{"compound": "ZrRuPdAl intermetallic", "space_group": "No. 216", "method": "r²SCAN", "remark": "elastically unstable", "density [g/cm³]": 8.50}
{"compound": "tantalum molybdenum oxide TaMo2O6", "space_group": "No. 102", "method": "r²SCAN+U", "density [g/cm³]": 7.30}
{"compound": "Ba2InGa4Sn3 intermetallic", "space_group": "No. 115", "method": "r²SCAN", "density [g/cm³]": 6.27}
{"compound": "Ga2TiF8", "space_group": "C2/m", "method": "r²SCAN+U", "remark": "elastically unstable", "density [g/cm³]": 3.86}
{"compound": "GeTe2", "space_group": "No. 15", "method": "r²SCAN+rVV10", "remark": "elastically unstable", "density [g/cm³]": 5.19}
{"compound": "Sn5SeS4", "space_group": "I4/mmm", "method": "r²SCAN+rVV10", "density [g/cm³]": 5.38}
{"compound": "CoCmO3", "space_group": "R-3c", "method": "r²SCAN+U", "density [g/cm³]": 10.92, "net moment [μB per formula unit]": 0.00, "formation energy with spin-orbit coupling [eV/atom]": -2.390}
{"compound": "scandium aluminum telluride ScAlTe3", "space_group": "No. 40", "method": "r²SCAN+rVV10", "remark": "elastically unstable", "density [g/cm³]": 4.52}
{"compound": "Li4BiNiO6", "space_group": "C2", "method": "r²SCAN+U", "density [g/cm³]": 5.71}
{"compound": "C16H10CoN12", "space_group": "C2/m", "method": "r²SCAN+rVV10", "density [g/cm³]": 1.64}
{"compound": "La2RuZn intermetallic", "space_group": "No. 11", "method": "r²SCAN", "remark": "elastically unstable", "density [g/cm³]": 7.26}
{"compound": "cobalt gold fluoride CoAuF5", "space_group": "No. 15", "method": "r²SCAN+U", "remark": "elastically unstable", "density [g/cm³]": 5.91}